Calculated properties

Crystal; Space group; Case; Theory; Remark; Result
cubic silicon carbide (SiC); F-43m; in shear on (001) along [110], other stresses relaxed; DFT-r2SCAN; -; minimum phonon frequency over q-points commensurate with a small supercell at a shear strain of 24.5% (excluding acoustic modes at Γ, imaginary given as negative) 7.25 THz
cubic boron arsenide (BAs); F-43m; under a constant hydrostatic pressure of 8 GPa, in tension along [111], other stresses relaxed, stress and strain counted from the hydrostatic state; DFT-r2SCAN; -; lowest normal-mode frequency of a small supercell at tensile strain ε = 15% (centre-of-mass translations omitted, negative for an unstable mode) 4.50 THz
GaSb; F-43m; in tension along [111], other stresses relaxed; DFT-r2SCAN; -; "lowest normal-mode frequency of a small supercell at tensile strain ε = 10% (centre-of-mass translations omitted, negative for an unstable mode) 1.64 THz; lowest normal-mode frequency of a small supercell at tensile strain ε = 12.5% (centre-of-mass translations omitted, negative for an unstable mode) 1.70 THz"
cubic ruthenium metal (Ru); Fm-3m; under a constant hydrostatic pressure of 8 GPa, in tension along [111], other stresses relaxed, stress and strain counted from the hydrostatic state; DFT-r2SCAN; -; lowest normal-mode frequency of a small supercell at tensile strain ε = 2.5% (centre-of-mass translations omitted, negative for an unstable mode) 2.45 THz
tetragonal niobium trialuminide (NbAl3); I4/mmm; D022 structure, in tension along [101], other stresses relaxed; DFT-r2SCAN; -; lowest normal-mode frequency of a small supercell at tensile strain ε = 15% (centre-of-mass translations omitted, negative for an unstable mode) -0.55 THz
monoclinic zirconium oxide (ZrO2); P2_1/c; baddeleyite structure, axes a < b < c, β = 99°, in shear on (011) along [100], other stresses relaxed; DFT-r2SCAN; -; lowest Γ-point optical mode frequency at a shear strain of 14% (imaginary frequencies given as negative) 3.84 THz
hexagonal intermetallic IrAl3; P6_3/mmc; Na3As-type structure, in tension along [0001], other stresses relaxed; DFT-r2SCAN; -; lowest normal-mode frequency of a small supercell at tensile strain ε = 12.5% (centre-of-mass translations omitted, negative for an unstable mode) 1.00 THz
hexagonal tungsten carbide (WC); P-6m2; WC-type structure, in shear on (0001) along [2-1-10], other stresses relaxed; DFT-r2SCAN; -; minimum phonon frequency over q-points commensurate with a small supercell at a shear strain of 14% (excluding acoustic modes at Γ, imaginary given as negative) 3.85 THz
hexagonal molybdenum phosphide (MoP); P-6m2; WC-type structure, in shear on (10-10) along [-12-10], other stresses relaxed; DFT-r2SCAN; -; minimum phonon frequency over q-points commensurate with a small supercell at a shear strain of 21% (excluding acoustic modes at Γ, imaginary given as negative) 1.35 THz
hexagonal titanium aluminum carbide Ti2AlC; P6_3/mmc; MAX-phase structure, in tension along [0001], other stresses relaxed; DFT-r2SCAN; -; lowest normal-mode frequency of a small supercell at tensile strain ε = 17.5% (centre-of-mass translations omitted, negative for an unstable mode) 1.73 THz
hexagonal niobium disilicide (NbSi2); P6_222; C40 structure, in tension along [0001], other stresses relaxed; DFT-r2SCAN; past the first instability in r2SCAN; lowest normal-mode frequency of a small supercell at tensile strain ε = 17.5% (centre-of-mass translations omitted, negative for an unstable mode) -2.87 THz
AlAs; F-43m; in compression along [100], other stresses relaxed; DFT-r2SCAN; -; frequency of the softest non-translational phonon mode in a small supercell under 24% compressive strain (negative values denote imaginary modes) 2.21 THz